DFT results

Ru(0001), with a full layer of H in fcc hollows, surface Ru atom (bonded to 2 H and 9 Ru, and to Br of the adsorbate; level with the adsorbate-free surface's top heavy atom; one of 3 alike) beside reacted Br2 (split into 2 × Br (on Ru)), coverage 0.99 per nm² / PBEsol ΔSCF on r2SCAN+rVV10 geometries (remark: other products may be lower) / core-level Ru 3d5/2 binding energy (from the Fermi level, calibrated to one measured line) 279.85 eV / core-level Ru 3d5/2 binding-energy shift (relative to the substrate's own line) -0.14 eV